Calculated properties

Mo-doped rutile GeO2 (P42/mnm) with 4.17% of the Ge sites substituted (1.5×10²¹ cm⁻³), periodic array of neutral dopants, at the undoped r2SCAN lattice, no spin-orbit coupling by LAK on r2SCAN geometries (remark: not checked against measurements) => electron–dopant scattering potential (rms matrix element × cell volume) for states 0.73 Å⁻¹ apart and 1.54 eV from the band edge 38 eV Å³
O2 adsorbed on Ir(111) precovered with 1.9 hfac per nm², 1.61 nm² cell, hfac: hexafluoroacetylacetonate by r2SCAN+rVV10//rev-vdW-DF2 (remark: the same calculation in rev-vdW-DF2 missed its lab check on clean surfaces) => ΔE_ads (negative for stable adsorption) -1.36 eV
PbTiO3 perovskite, (110) film at -2% biaxial strain, space group Pm, pseudocubic axes a ≤ b, single domain at 0 K and fixed strain by LDA (remark: the same calculation in r2SCAN+rVV10 missed its lab check; the cell is polar, so this may be a frozen ferroelectric's response; one mode may be slightly unstable) => average total (electronic + ionic) dielectric constant 149, static εr perpendicular to the film surface 43.5, static dielectric constant ε0 in the a direction 130, static εr along b 94.7, static permittivity parallel to the c axis 221
ZrN (Fm-3m), free-standing 1.13 nm thick (110) film, 7 atomic layers, 300 K, current along [1-10], by projection on atomic spheres by r²SCAN (remark: magnetic here, unlike the bulk, perhaps spuriously) => proportion of the total ballistic conductance G_bal on the Zr and N atoms of plane 1 from the top 18.1 %, proportion of the total ballistic conductance G_bal on the Zr and N atoms of plane 2 from the top 10.5 %, proportion of the total ballistic conductance G_bal on the Zr and N atoms of plane 3 from the top 13.7 %, proportion of the total ballistic conductance G_bal on the Zr and N atoms of plane 4 from the top 15.3 %
aqueous conversion of [Mn(C2H6O7P2)(H2O)4]⁺ (octahedral, quintet, ligand bound by 2 phosphoryl O, protonated at alcohol O and phosphoryl O ×2) to [Mn(C2H7O7P2)(OH)(H2O)3]⁺ (octahedral, quintet, ligand bound by 2 phosphoryl O, protonated at alcohol O and phosphoryl O ×3), balanced by liquid water; ligand, in any protonation state: 1-hydroxyethane-1,1-diphosphonate by ωB97M-V/SMD//B3LYP-D4 with no outer waters (remark: not checked against measurements) => standard Gibbs energy change at 25 °C 4.5 kJ mol⁻¹
β-Si3N4(0001) with 6.0 NH2 and 6.0 NH per nm², reaction N-H* + ZrCp(NMe2)3 → N-Zr(NMe2)3* + CpH (first ligand exchange), 1.50 nm² cell by HSE06-D3(BJ)//r2SCAN+rVV10 => calculated initial band gap Eg of the thin slab with its surface states 4.14 eV, energy of the slab's highest occupied state with respect to vacuum prior to reaction -4.86 eV, E_LUMO of the slab vs. vacuum (before the step) -0.73 eV, calculated thin-slab band gap including surface states after the reaction and removal of any gaseous product 4.12 eV, vacuum-aligned highest occupied eigenvalue of the slab in the final state without any gas-phase product -4.96 eV, E_LUMO of the reacted slab vs. vacuum (any gas-phase product removed) -0.84 eV
2H-WS2:Zr (P63/mmc, [Zr] = 7.7×10²⁰ cm⁻³, 4.17% of W sites), bulk layered crystal, periodic array of neutral dopants, at the undoped r2SCAN+rVV10 lattice by r2SCAN+rVV10 (remark: not checked against measurements) => average linear lattice strain if the cell were allowed to relax 0.127 %, (c − c₀)/c₀ expected on cell optimisation -0.988 %, relative change in lattice parameter perpendicular to c at zero stress 0.684 %, relative change in lattice parameter per unit dopant concentration 1.65 Å³, calculated shift in band-gap energy when only the dopants' lattice strain is included -0.060 eV
bare Al(111) slab, surface Al atom (bonded to 8 Al, and to W of the adsorbate; 0.1 Å below the adsorbate-free surface's top heavy atom; one of 3 alike) beside the adsorbed product of the step W(CO)5* → W(CO)4* + CO* (earlier: W(CO)6 dissociates at its bond to CO), coverage 0.91 per nm² by r2SCAN ΔSCF on r2SCAN+rVV10 geometries (remark: its lab check passed, but had no case like this; the product may have lower forms) => EB(Al 2p3/2) (EF = 0, calibrated to one experimental line) 72.59 eV, Al 2p3/2 chemical shift referenced to the substrate's own Al 2p3/2 line -0.06 eV, Al 2p3/2 CLS in the initial-state approximation, relative to the substrate peak -0.08 eV, final-state term of ΔEB(Al 2p3/2) relative to the substrate peak 0.02 eV